AgAsS2 (P-1) by r2SCAN+rVV10 -> ΔHf -0.16 eV atom⁻¹